Computed values

r²SCAN gives Cu$_{2}$BS$_{3}$ (space group Cmc2$_{1}$) an average Cu Bader charge of 0.61 e, an average B Bader charge of 1.56 e and an average S Bader charge of -0.92 e.

r²SCAN predicts that Sr3SnRuO7 (space group I4mm) has an average Sr Bader charge of 1.62 e, an average Sn Bader charge of 2.62 e, an average Ru Bader charge of 1.83 e and an average O Bader charge of -1.33 e.

r2SCAN+rVV10 gives Ta$_{2}$PdSe$_{6}$ (space group C2/m) an average Pd Bader charge of 0.12 e, an average Ta Bader charge of 1.82 e and an average Se Bader charge of -0.63 e.

r²SCAN predicts that Sr$_{2}$Ni$_{4}$Ga$_{3}$ (space group Cmce) has an average Sr Bader charge of 1.25 e, an average Ni Bader charge of -0.52 e and an average Ga Bader charge of -0.14 e.

r2SCAN+rVV10 predicts that Ir$_{3}$AuBi$_{8}$ (space group R$\bar{3}$) has an average Ir Bader charge of -0.83 e, an average Au Bader charge of -0.65 e and an average Bi Bader charge of 0.39 e.

r2SCAN+rVV10 predicts that TlMnGaSe$_{3}$ (space group P2$_{1}$/m) has an average Tl Bader charge of 0.55 e, an average Mn Bader charge of 1.13 e, an average Ga Bader charge of 1.04 e and an average Se Bader charge of -0.90 e.

r²SCAN gives Ra$_{2}$HfSnO$_{6}$ (space group Fm$\bar{3}$m) an average Ra Bader charge of 1.61 e, an average Hf Bader charge of 2.67 e, an average Sn Bader charge of 2.54 e and an average O Bader charge of -1.41 e.

r²SCAN predicts that TaNi$_{4}$Al$_{5}$ (space group P4/mmm) has an average Ta Bader charge of -0.26 e, an average Ni Bader charge of -1.94 e and an average Al Bader charge of 1.60 e.

r²SCAN gives Zn2TeF8 (space group C2/m) an average Zn Bader charge of 1.54 e, an average Te Bader charge of 2.80 e and an average F Bader charge of -0.74 e.

r²SCAN predicts that Cs$_{2}$CeW$_{3}$O$_{12}$ (space group R$\bar{3}$m) has an average Cs Bader charge of 0.92 e, an average Ce Bader charge of 2.44 e, an average W Bader charge of 3.19 e and an average O Bader charge of -1.16 e.

r2SCAN+U predicts that ZnMn$_{2}$O$_{4}$ (zinc manganese oxide) (space group Fddd) has an average Zn Bader charge of 1.35 e, an average Mn Bader charge of 1.81 e and an average O Bader charge of -1.24 e.

r²SCAN predicts that Tl$_{2}$Mn$_{2}$CrS$_{6}$ (space group C2/m) has an average Tl Bader charge of 0.63 e, an average Mn Bader charge of 1.36 e, an average Cr Bader charge of 1.41 e and an average S Bader charge of -0.90 e.

r²SCAN gives Li$_{4}$Be$_{3}$(PO$_{4}$)$_{3}$I (space group P$\bar{4}$3n) an average Li Bader charge of 0.91 e, an average Be Bader charge of 1.77 e, an average P Bader charge of 3.90 e, an average O Bader charge of -1.65 e and an average I Bader charge of -0.83 e.

r2SCAN+rVV10 predicts that CuMnTe$_{4}$ (space group P2/m) has an average Cu Bader charge of 0.20 e, an average Mn Bader charge of 0.89 e and an average Te Bader charge of -0.27 e.

r²SCAN gives Ti$_{8}$In$_{2}$Sb (space group C2/m) an average Ti Bader charge of 0.52 e, an average In Bader charge of -1.21 e and an average Sb Bader charge of -1.72 e.

r2SCAN+rVV10 gives Rb$_{2}$K$_{2}$ZnP$_{2}$ (space group R$\bar{3}$m) an average Rb Bader charge of 0.73 e, an average K Bader charge of 0.76 e, an average Zn Bader charge of 0.07 e and an average P Bader charge of -1.52 e.